Crystal & System & Functional & Remark & Shortest distance across the vacancy, O-N [Å] \\
\hline
a Ti vacancy in a stack of amorphous HfO2 between TiN(001) electrodes & in the electrode's outer plane at interface 1, at a site bonded to 5 N + 1 O, 8.6×10¹³ per cm² & r²SCAN & one site in one model & 2.99 \\